Calculated properties

LiLuGe in P-62m, no. 189 | r2SCAN meta-GGA | calculated band gap: 0.00 eV
LiRhF4 in P21/c, no. 14 | r2SCAN meta-GGA | calculated band gap: 1.29 eV